* (-111) surface of monoclinic HfO2, bare at first, then loaded with 10.7 HBr per nm², removal of one surface atom as HfBr4(g), 1.31 nm² cell: RPBE//r²SCAN+rVV10 (remark: not checked against measurements; a rebuilt layer, which a real surface needn't reach; an upper bound) removal energy (at the easiest site found, with any ligands taken from the surface) -0.14 eV
* Lu2AlSi2 (Immm), r2SCAN structure, axes a < b < c: HSE06 + Boltzmann transport with a constant relaxation time (remark: the same calculation in r2SCAN missed its lab check on Hall coefficients for a constant mean free path; so anisotropic that a polycrystal's value can lie far from the mean) ordinary weak-field Hall coefficient at 295 K (negative if electron-like) (field along a) 3.64 ×10⁻¹⁰ m³/C, ordinary weak-field Hall coefficient at 295 K (negative if electron-like) (field along b) 6.66 ×10⁻¹⁰ m³/C, ordinary weak-field Hall coefficient at 295 K (negative if electron-like) (field along c) 2.01 ×10⁻¹⁰ m³/C, ordinary weak-field Hall coefficient at 295 K (negative if electron-like) (averaged over directions) 4.10 ×10⁻¹⁰ m³/C
* amorphous InGaZnO4, Zn atom (neighbours O at 1.91, 1.97 and 2.03 Å; H at 1.67 Å; nearest metal Ga at 3.08 Å; 1.58 Å from the defect) at an O vacancy holding one H (charge -1; as H on metal; the missing O was bonded to 2 In, 1 Ga and 1 Zn; nearest metals Zn at 1.6 Å, Ga at 2.2 Å, In at 2.4 Å, Ga at 3.1 Å and In at 3.3 Å): r²SCAN (remark: such values missed their lab check; a learned potential made the glass; metals trap two of the electrons, and in HSE06 such forms are almost never as stable as charge +1) quadrupole coupling C_Q of ⁶⁷Zn 13.1 MHz, field-gradient asymmetry η 0.58
* gas-phase reaction Hf(N(CH3)2)4 + cyclo[CH2SiH2CH2SiH2] → Hf(CH2SiH2CH2SiH2N(CH3)2)(N(CH3)2)3, second reactant: a molecular model of a carbosilane ring of two Si; surface modeled: a low-k organosilicate: transition-state theory with Eckart tunneling on PBE0-D3(BJ)//ωB97X-D3(BJ) (remark: not checked against measurements; another of the model's groups binds in the highest saddle, which may lie too low) log10 of the rate constant in cm³ molecule⁻¹ s⁻¹ (100 °C, high-pressure limit) -21.6, log10 of the rate constant in cm³ molecule⁻¹ s⁻¹ (200 °C, high-pressure limit) -20.6, log10 of the rate constant in cm³ molecule⁻¹ s⁻¹ (300 °C, high-pressure limit) -19.9, log10 of the rate constant in cm³ molecule⁻¹ s⁻¹ (400 °C, high-pressure limit) -19.4
* gas-phase reaction Hf(OtBu)4 + H2O → Hf(OH)(OtBu)3 + tBuOH: ωB97M(2)//PBE0-D3(BJ) (remark: not checked against measurements) reaction enthalpy at 298 K 18.3 kJ/mol
* SiO2(101) surface in the α-cristobalite phase with a silanol number of 4.9 OH/nm² (single silanols), etch step (*O)3Si(NH2) + HF(g) + H2O(g) → (*O)3SiF + H2O(g) + NH3(g) (HF replacing NH2, with H2O as the proton's relay), 1.63 nm² cell: HSE06-D3(BJ)//r²SCAN+rVV10 (remark: not checked against measurements) co-adsorption energy of both molecules before reaction (negative if bound) -1.31 eV, reaction energy (from the separated reactants to the separated products) -0.54 eV, reaction energy (from the separated reactants to the separated products, at the best site found) -0.64 eV, reaction energy (from the separated reactants to the adsorbed products, before desorption) -1.79 eV, desorption energy of both gaseous products 1.24 eV
* pyrrole adsorbed on Si(100)-(2×1), with one OH and one H on each dimer, and every OH on the same side of the row, coverage 0.85 per nm², intact: ωB97M-V//r²SCAN+rVV10 (remark: not checked against measurements) adsorption energy (negative if bound) -0.62 eV
* the gas-phase reaction WCl4(OH)2 → WCl4(OH) + OH: a collision-limit estimate on r²SCAN-D4//PBE0-D3(BJ) (remark: not checked against measurements) log10 of an upper bound on the high-pressure rate constant in s⁻¹ (200 °C) -15.4, log10 of an upper bound on the high-pressure rate constant in s⁻¹ (300 °C) -9.5, log10 of an upper bound on the high-pressure rate constant in s⁻¹ (400 °C) -5.3